DFT results

According to one-shot HSE06 on r²SCAN+rVV10 orbitals and geometries, a vacuum-separated ZrO2 (100) slab containing 6 cation planes and constructed from the antipolar orthorhombic structure (space group Pbca) (indexed with a = 10.1 Å, b = 5.3 Å, c = 5.1 Å, coverage of 1 H2O per 27 Å² on each surface) (remark: not checked against measurements; sensitive to the arrangement of H) has a change in ionization potential relative to the bare film (from the bulk VBM, averaged over both surfaces) of -0.74 eV.